CaMnNiO$_4$ in Pmc2$_1$ | r²SCAN+U | elastic shear modulus 101 GPa | elastic modulus 255 GPa
Ir$_4$Mn$_5$PdRh in P4/nmm | DFT (r2SCAN) | elastic shear modulus 125 GPa | elastic modulus 312 GPa
KLiTa$_4$Te$_3$ in P4/mmm | DFT (r2SCAN) | elastic shear modulus 22 GPa | elastic modulus 55 GPa
As$_3$Ge$_2$Sn in C2/m | r²SCAN+rVV10 | elastic shear modulus 22 GPa | elastic modulus 53 GPa
Ba38LaMoBi16O16 in I4/mmm | r²SCAN+rVV10 | elastic shear modulus 18 GPa | elastic modulus 47 GPa
GdNbO$_6$Ti in Pnc2 | DFT (r2SCAN) | elastic shear modulus 77 GPa | elastic modulus 200 GPa
Na$_3$O$_8$ScV$_2$ in Pnnm | DFT (r2SCAN) | elastic shear modulus 44 GPa | elastic modulus 112 GPa
Co$_5$HfNiTa in Immm | DFT (r2SCAN) | elastic shear modulus 85 GPa | elastic modulus 226 GPa
SrHf20Se12 in P2/m | DFT (r2SCAN) | elastic shear modulus 61 GPa | elastic modulus 154 GPa
Re$_2$Rh$_3$W in Pmma | DFT (r2SCAN) | elastic shear modulus 192 GPa | elastic modulus 486 GPa
Ge$_3$Lu$_4$ in I$\bar{4}$3d | DFT (r2SCAN) | elastic shear modulus 52 GPa | elastic modulus 129 GPa
Ca2ThIr2 in I4/mmm | DFT (r2SCAN) | elastic shear modulus 19 GPa | elastic modulus 51 GPa
N$_6$NaPSi$_2$Sr$_2$ in P2$_1$/c | DFT (PBEsol) | elastic shear modulus 30 GPa | elastic modulus 81 GPa
GeHfRu$_2$ in Fm$\bar{3}$m | DFT (r2SCAN) | elastic shear modulus 113 GPa | elastic modulus 291 GPa
B$_{12}$CuLiSi$_2$ in R3m | DFT (r2SCAN) | elastic shear modulus 154 GPa | elastic modulus 361 GPa
Cu$_2$FeMn$_4$V$_5$ in Pmma | DFT (r2SCAN) | elastic shear modulus 75 GPa | elastic modulus 183 GPa